Simulation summary

* Lu6As2Sb3Bi (C2/m): r²SCAN enthalpy of formation -1.3 eV/atom
* Mn$_3$O$_2$Sb$_2$Sr$_2$ (I4/mmm, tetragonal), ferromagnetic order: MS-PBEl (remark: doubtful: it includes the strain energy of another functional's geometry) enthalpy of formation -1.2 eV/atom
* Ge$_3$S$_4$Te$_2$ (P-3m1, trigonal): LDA (remark: doubtful: it includes the strain energy of another functional's geometry) enthalpy of formation -0.2 eV/atom
* MoPF6 (R-3): r²SCAN enthalpy of formation -2.2 eV/atom
* Pt3PdGe4 (Pm): PET-OMat-S (machine-learned potential) enthalpy of formation -0.5 eV/atom
* CuSrTe$_2$ (Cmcm, orthorhombic): HSE (remark: doubtful: it includes the strain energy of another functional's geometry) enthalpy of formation -0.9 eV/atom
* Al$_2$P$_2$Sr (P6$_3$/mmc, hexagonal): r²SCAN enthalpy of formation -0.9 eV/atom
* CrMn$_8$W$_3$ (P3m1, trigonal): r²SCAN enthalpy of formation 0.3 eV/atom
* Ag7AuCd2Sb (Cm): WC (remark: doubtful: it includes the strain energy of another functional's geometry) enthalpy of formation 0.0 eV/atom
* Hf4Mn (I4/m): r²SCAN+rVV10 enthalpy of formation 0.0 eV/atom
* C16H10ZnN4O2 (P-1): N12 (remark: doubtful: it includes the strain energy of another functional's geometry) enthalpy of formation -0.1 eV/atom
* AuBa$_2$Rh (R3m, rhombohedral): LDA (remark: doubtful: it includes the strain energy of another functional's geometry) enthalpy of formation -0.3 eV/atom
* ordered RbCuS$_{0.5}$Te$_{0.5}$ (Amm2, orthorhombic): PET-MAD-S 1.6 (machine-learned potential) enthalpy of formation -0.8 eV/atom
* Cu$_2$MgTe$_4$Ti (I-4, tetragonal): HSE enthalpy of formation -0.5 eV/atom
* InB6N4As3 (Imm2): PET-OMat-S (machine-learned potential) enthalpy of formation 0.1 eV/atom
* IrNiCuAl (Pmmm): optPBE-vdW enthalpy of formation -0.4 eV/atom
* Se$_6$Sn$_2$Ti (P-31m, trigonal): rev-vdW-DF2 enthalpy of formation -0.5 eV/atom
* Pr2PdZnO6 (R-3): MACE-MPA-0 (machine-learned potential) enthalpy of formation -2.2 eV/atom
* Mo$_2$S$_4$SnTe$_2$ (P3m1, trigonal): r²SCAN+D3(BJ) enthalpy of formation -0.4 eV/atom
* AlAuS$_2$ (P4$_2$/m, tetragonal): r²SCAN+D3(BJ) (remark: doubtful: it relaxed to a cell whose proportions differ from the given one's by over 8%) enthalpy of formation -0.8 eV/atom
* CuNbSe$_3$ (R-3, rhombohedral): GGA-PBEsol enthalpy of formation -0.5 eV/atom
* Sn$_3$Te$_4$ (R-3m, rhombohedral): TM (remark: doubtful: it includes the strain energy of another functional's geometry) enthalpy of formation -0.3 eV/atom
* LaYSi2O7 (C2/c), C2 order with 33% unlike pairs: SevenNet-l3i5 (machine-learned potential) enthalpy of formation -3.2 eV/atom
* TaRh6Al5 (Cmmm): MACE-MPA-0 (machine-learned potential) enthalpy of formation -1.0 eV/atom